Simulation summary

* Sn located at the Σ7 (0001) twist grain boundary of hcp Ru, areal solute density 1/1.33 nm⁻²: RPBE (remark: the same calculation in r2SCAN missed its lab check) solute segregation energy to the lowest-energy site from a substitutional site in bulk Ru (negative if bound) -0.72 eV